Computed values

Compound	System	Method	Remark	Result
reaction of HF with SiF3(CH2F) in water to give CH3F and SiF4	pure water as a continuum only, non-dissociated solutes at 1 mol/L	ωB97M-V/C-PCM//B3LYP-D4	checked against only a few measurements	Gibbs energy of reaction at 25 °C -138.9 kJ/mol
reaction H2O + [Si(OH)3(SiH2BH3)]⁻ → Si(OH)4 + [SiH3(BH3)]⁻ in aqueous solution	pure water as a continuum only, non-dissociated solutes at 1 mol/L	PBE0-D3(BJ)/SMD//B3LYP-D4	checked against only a few measurements	Gibbs energy of reaction at 25 °C -107.0 kJ/mol
reaction of H2O2 with SiF2(OH)(NHSiH3) in water to give SiH3(NH2) and SiF2(OH)(OOH)	pure water as a continuum only, non-dissociated solutes at 1 mol/L	PBE0-D3(BJ)/SMD//B3LYP-D4	checked against only a few measurements	Gibbs energy of reaction at 25 °C 6.2 kJ/mol
the aqueous reaction H2O + Si(OH)3(Ge(SiH3)3) → Si(OH)4 + GeH(SiH3)3	undissociated molecules at 1 mol/L in pure water, no explicit solvent	DLPNO-CCSD(T)/CBS//B3LYP-D4 plus ωB97M-V/SMD solvation	checked against only a few measurements	Gibbs energy of reaction at 25 °C -97.7 kJ/mol
reaction of H2O2 with Al(OH)2(PH2)(H2O) in water to give H2O and Al(OH)2(OPH2)(H2O)	pure water as a continuum only, non-dissociated solutes at 1 mol/L	ωB97M-V/SMD//B3LYP-D4	checked against only a few measurements	Gibbs energy of reaction at 25 °C -412.3 kJ/mol; electronic energy of reaction -426.3 kJ/mol
the aqueous reaction HF + SiF3(CH2Cl) → CH3Cl + SiF4	undissociated molecules at 1 mol/L in pure water, no explicit solvent	LC-ωPBE-D3(BJ)/SMD//B3LYP-D4	checked against only a few measurements; the continuum hydrates HF too weakly	Gibbs energy of reaction at 25 °C -116.0 kJ/mol
aqueous reaction HF + H16GeSi9 (SMILES [SiH2]1[SiH]2[SiH2][SiH]3[SiH2][SiH]1[SiH2][SiH]([SiH2]2)[GeH2]3) → H17FGeSi9 (SMILES F[SiH]1[SiH2][SiH]2[SiH2][SiH]([GeH3])[SiH2][SiH]([SiH2]1)[SiH2]2)	pure water as a continuum only, non-dissociated solutes at 1 mol/L	r2SCAN-D4/SMD//B3LYP-D4	checked against only a few measurements; the continuum hydrates HF too weakly	Gibbs energy of reaction at 25 °C -41.1 kJ/mol
reaction of Si(NH2)3(SiH3) with H2O2 in water to give Si(NH2)3(OSiH3) and H2O	pure water as a continuum only, non-dissociated solutes at 1 mol/L	PBE0-D3(BJ)/SMD//B3LYP-D4	checked against only a few measurements	Gibbs energy of reaction at 25 °C -519.9 kJ/mol
H2O2 + Sc(OH)2(OScCl2(H2O))(H2O) → ScCl2(OOH)(H2O) + Sc(OH)3(H2O) in aqueous solution	pure water as a continuum only, non-dissociated solutes at 1 mol/L	LC-ωPBE-D3(BJ)/SMD//B3LYP-D4	checked against only a few measurements	Gibbs energy of reaction at 25 °C 30.2 kJ/mol
reaction of NH2OH with GeH(OH)2(SiH3) in water to give GeH(OH)2(ONH2) and SiH4	pure water as a continuum only, non-dissociated solutes at 1 mol/L	r2SCAN-D4/SMD//B3LYP-D4	checked against only a few measurements	Gibbs energy of reaction at 25 °C -29.6 kJ/mol
reaction of Si(CH3)2(OSiH3)(CH2CH2CF3) with H2O in water to give Si(OH)(CH3)2(CH2CH2CF3) and SiH3(OH)	pure water as a continuum only, non-dissociated solutes at 1 mol/L	PBE0-D3(BJ)/SMD//B3LYP-D4	checked against only a few measurements	Gibbs energy of reaction at 25 °C 10.0 kJ/mol
aqueous-phase reaction H3PO4 + Mo(O)2(OH)(NHMo(O)2(OH)) -> P(O)(OH)2(OMo(O)2(OH)) + Mo(O)2(OH)(NH2)	pure water as a continuum only, non-dissociated solutes at 1 mol/L	r2SCAN-D4/SMD//B3LYP-D4	checked against only a few measurements	Gibbs energy of reaction at 25 °C -56.5 kJ/mol
reaction of H2O2 with AlCl2(SbH2)(H2O) in water to give H2O and AlCl2(OSbH2)(H2O)	pure water as a continuum only, non-dissociated solutes at 1 mol/L	r2SCAN-D4/SMD//B3LYP-D4	checked against only a few measurements	Gibbs energy of reaction at 25 °C -433.8 kJ/mol
reaction of HF with Hf(OH)3(NHHfF3) in water to give HfF4 and Hf(OH)3(NH2)	pure water as a continuum only, non-dissociated solutes at 1 mol/L	r2SCAN-D4/SMD//B3LYP-D4	checked against only a few measurements; the continuum hydrates HF too weakly	Gibbs energy of reaction at 25 °C -101.2 kJ/mol
HCl + Ga(OH)2(NHGaF(OH)(H2O))(H2O) → Ga(OH)2(NH2)(H2O) + GaFCl(OH)(H2O) in aqueous solution	pure water as a continuum only, non-dissociated solutes at 1 mol/L	DLPNO-CCSD(T)/CBS//B3LYP-D4 plus ωB97M-V/SMD solvation	checked against only a few measurements	Gibbs energy of reaction at 25 °C -66.2 kJ/mol
aqueous reaction HF + H16GeO2Si9 (SMILES O[Si]1(O)[SiH]2[SiH2][SiH]3[SiH2][SiH]([SiH2]2)[SiH2][GeH]1[SiH2]3) → H17FGeO2Si9 (SMILES O[Si](O)(F)[SiH]1[SiH2][SiH]2[SiH2][GeH2][SiH2][SiH]([SiH2]2)[SiH2]1)	pure water as a continuum only, non-dissociated solutes at 1 mol/L	ωB97M-V/C-PCM//B3LYP-D4	checked against only a few measurements	Gibbs energy of reaction at 25 °C -93.2 kJ/mol